{"compound": "monoclinic ScOF", "space_group": "P21/c", "system": "holes", "method": "r2SCAN + SOC", "Seebeck coefficient at 900 K and a carrier concentration of 1e+18 cm⁻³ [μV/K]": 865, "Seebeck coefficient at 900 K and a carrier concentration of 1e+19 cm⁻³ [μV/K]": 667, "Seebeck coefficient at 900 K and a carrier concentration of 1e+20 cm⁻³ [μV/K]": 469, "Seebeck coefficient at 900 K and a carrier concentration of 1e+21 cm⁻³ [μV/K]": 271}
{"compound": "LaAgGeTe3", "space_group": "P21/m, monoclinic", "method": "r2SCAN and r2SCAN+rVV10", "low-frequency dielectric constant": 37}
{"compound": "LaAuGe", "space_group": "P63mc, hexagonal", "method": "r2SCAN + SOC", "remark": "The undoped crystal's own electrons and holes change the coefficient by 10 μV/K or more up to 10²⁰ per cm³ at 300 K, up to 10²⁰ at 600 K and up to 10²¹ at 900 K, and the second set's often at heavier doping and lower temperature too. Those values, of which some even have their sign reversed, hang on the overlap, and on giving electrons and holes the same relaxation time. r2SCAN can close a real gap", "thermopower of the undoped material at 300 K assuming DOS-proportional scattering [μV/K]": 53, "thermopower of the undoped material at 600 K assuming DOS-proportional scattering [μV/K]": 85, "thermopower of the undoped material at 900 K assuming DOS-proportional scattering [μV/K]": 75}
{"compound": "Ag2InBSe4", "space_group": "I-4, tetragonal", "method": "r2SCAN + SOC", "remark": "The undoped crystal's own electrons and holes change the coefficient by 10 μV/K or more up to 10¹⁸ per cm³ at 900 K, and the second set's often at heavier doping and lower temperature too. Those values hang on the gap, and on giving electrons and holes the same relaxation time. r2SCAN usually makes a gap too narrow. HSE06 gives these bands a gap of 1.51 eV", "σaa/τ at zero doping and T = 600 K [×10¹⁸ per Ω m s]": 0.00088, "σaa/τ at zero doping and T = 900 K [×10¹⁸ per Ω m s]": 0.034, "intrinsic c-axis conductivity per unit relaxation time (σc/τ) at T = 600 K [×10¹⁸ per Ω m s]": 0.00083, "intrinsic c-axis conductivity per unit relaxation time (σc/τ) at T = 900 K [×10¹⁸ per Ω m s]": 0.031}